First-principles data

At the r²SCAN+SOC level, the (100) surface of Ta2InSe2S2 [Imm2] (6.8 Å film) shows an electron affinity of 4.4 eV. At the r2SCAN level, the (010) surface of O4VW [Pbcn] (slab thickness = 11.0 Å) (remark: not the ground state) shows an electron affinity of 4.9 eV.